Computed values

When Ti on Si's site next to interstitial H in β-Si3N4 (space group P63/m) (net spin 1 μB at charge 0 and 0 μB at charge -1, in a metastable form at charge -1) is calculated with HSE06 (remark: a lower electronic state was found; such energies were too low in their lab check), the vertical photoionization energy for electron emission from charge state -1 is 1.97 eV and the vertical emission energy for recombination of a valence band hole with the defect in charge state -1 is 3.79 eV. We ran r2SCAN on Te$_{\mathrm{O}}$ in bixbyite In$_{2}$O$_{3}$ (space group Ia-3, cubic) (net spin 1 μB at charge +3 and 0 μB at charge +2, in a metastable form at charge +3) (remark: it has rearranged away from the named sites; one charge is never the lowest (negative U); the host also self-traps holes; such energies were too low in their lab check) and found that its E$_{abs}$ for hole photoemission to the valence band from q = +3 (vertical) is 1.07 eV.